First-principles data

- rhodium aluminide (RhAl) (Pm-3m, no. 221), free-standing [100] nanowire (d = 1.84 nm), longitudinal transport at 300 K, one 60-atom Al30Rh30 unit per period: r²SCAN (remark: not checked against measurements) conductance in the ballistic limit (Fermi energy shifted by -0.2 eV) 20.0 G₀, conductance in the ballistic limit (Fermi energy shifted by -0.1 eV) 16.4 G₀, conductance in the ballistic limit (Fermi energy shifted by +0.1 eV) 16.2 G₀, conductance in the ballistic limit (Fermi energy shifted by +0.2 eV) 18.0 G₀